Calculated properties

r2SCAN run on Sr2GeO2Te2 [#12], under 6 GPa pressure finished: atomic volume = 21.1 Å³/atom